First-principles data

HgCdTe2 (Pmn2_1), N replacing Te, site 2a at 0 0.42 0.87, in the growth that favours it most / r²SCAN+rVV10 with HSE06 band edges / formation energy ΔEf with the Fermi level at the center of the bandgap: 3.71 eV
Mg2Ga2SeS4 (P-3m1), Al replacing Mg, in the growth that favours it most / r²SCAN+rVV10 with HSE06 band edges / formation energy ΔEf with the Fermi level at the center of the bandgap: -0.10 eV